[TASK] Hf on Zn's site with added H near the interface of amorphous Al2O3 on amorphous InGaZn4O7, 2.3 Å into the amorphous InGaZn4O7 from interface 1 (remark: one site in one model; a metastable level in HSE06; the glass itself may hold the carrier; the same calculation in HSE06 missed its lab check): Fermi level above the amorphous InGaZn4O7 VBM at which charge states +3 and +2 have equal formation energy = 2.23 eV